Simulation summary

lead(II) oxide (PbO) (I4/m, #87); r2SCAN+rVV10; Pb 6s orbital occupancy per atom: 1.7; Pb 6s-band center vs. VBM (occupied states): -6.25 eV; Pb 6p orbital occupancy per atom: 1.2; Pb 6p-band center vs. VBM (occupied states): -2.76 eV; O 2p orbital occupancy per atom: 4.9; O 2p-band center vs. VBM (occupied states): -2.60 eV
Rb2MnS3 (Cmce, #64); r2SCAN+rVV10; Rb 4p orbital occupancy per atom: 6.0; Rb 4p-band center vs. VBM (occupied states): -10.34 eV; Mn 3d orbital occupancy per atom: 5.4; Mn 3d-band center vs. VBM (occupied states): -2.96 eV; S 3p orbital occupancy per atom: 4.9; S 3p-band center vs. VBM (occupied states): -2.08 eV
Ca6In2NSe (Fm-3m); r2SCAN+rVV10; Se 4p orbital occupancy per atom: 5.4; Se 4p-band center vs. VBM (occupied states): -3.77 eV
C21H40N8O11 (P1, #1); r2SCAN+rVV10; N 2p orbital occupancy per atom: 3.8; N 2p-band center vs. VBM (occupied states): -5.18 eV
C9H10EuN3O9 (P-1, #2); r2SCAN+rVV10; O 2p orbital occupancy per atom: 4.8; O 2p-band center vs. VBM (occupied states): -3.50 eV; N 2p orbital occupancy per atom: 3.3; N 2p-band center vs. VBM (occupied states): -4.75 eV; H 1s orbital occupancy per atom: 0.5; H 1s-band center vs. VBM (occupied states): -6.34 eV
Ti2AgZn (P4mm); DFT (r2SCAN); Ti 3d orbital occupancy per atom: 3.0; mean energy of the filled titanium 3d states measured from the Fermi level: -1.41 eV; Ag 4d orbital occupancy per atom: 9.8; mean energy of the filled silver 4d states measured from the Fermi level: -5.29 eV; Zn 3d orbital occupancy per atom: 10; mean energy of the filled zinc 3d states measured from the Fermi level: -7.58 eV
BN (F-43m); DFT (r2SCAN); B 2p orbital occupancy per atom: 1.3; B 2p-band center vs. VBM (occupied states): -5.07 eV; N 2p orbital occupancy per atom: 4.1; N 2p-band center vs. VBM (occupied states): -4.96 eV
LaCu2SbAs (P4/nmm); DFT (r2SCAN); La 5d orbital occupancy per atom: 2.1; mean energy of the filled lanthanum 5d states measured from the Fermi level: -3.47 eV; La 4f orbital occupancy per atom: 0.2; mean energy of the filled lanthanum 4f states measured from the Fermi level: -1.83 eV; Cu 3d orbital occupancy per atom: 9.7; mean energy of the filled copper 3d states measured from the Fermi level: -3.61 eV
Ti4VIr5 (Pmmm, #47); DFT (r2SCAN); Ti 3d orbital occupancy per atom: 2.8; mean energy of the filled titanium 3d states measured from the Fermi level: -2.89 eV; V 3d orbital occupancy per atom: 3.8; mean energy of the filled vanadium 3d states measured from the Fermi level: -2.58 eV; Ir 5d orbital occupancy per atom: 7.9; mean energy of the filled iridium 5d states measured from the Fermi level: -3.73 eV
CaPd6In5 (Cmmm); DFT (r2SCAN); Pd 4d orbital occupancy per atom: 9.4; mean energy of the filled palladium 4d states measured from the Fermi level: -3.20 eV; In 5s orbital occupancy per atom: 1.1; mean energy of the filled indium 5s states measured from the Fermi level: -6.46 eV; In 5p orbital occupancy per atom: 2.1; mean energy of the filled indium 5p states measured from the Fermi level: -3.47 eV
Y2MnIr3 (P6_3/mmc, #194); DFT (r2SCAN); Y 4d orbital occupancy per atom: 2.2; mean energy of the filled yttrium 4d states measured from the Fermi level: -2.64 eV; Mn 3d orbital occupancy per atom: 5.6; mean energy of the filled manganese 3d states measured from the Fermi level: -2.82 eV; Ir 5d orbital occupancy per atom: 8.0; mean energy of the filled iridium 5d states measured from the Fermi level: -2.83 eV
NiGaAm3S7 (P6_3, #173); DFT (r2SCAN); Ni 3d orbital occupancy per atom: 8.5; Ni 3d-band center vs. VBM (occupied states): -2.57 eV; Ga 4s orbital occupancy per atom: 0.9; Ga 4s-band center vs. VBM (occupied states): -7.89 eV; Ga 4p orbital occupancy per atom: 1.6; Am 6d orbital occupancy per atom: 1.9